First-principles data

* BaPdLiGa (space group R3m), in the BaPdCuGa lattice: LDA electronic DOS in a window of about ±0.2 eV centered on the Fermi energy 0.731 states/eV per atom, avg. Fermi velocity v_F 3.265 10⁵ m/s
* Au3Zn2 (space group Immm), on the lattice of Au3Cu2: HSE12 electronic DOS in a window of about ±0.2 eV centered on the Fermi energy 0.212 states/eV per atom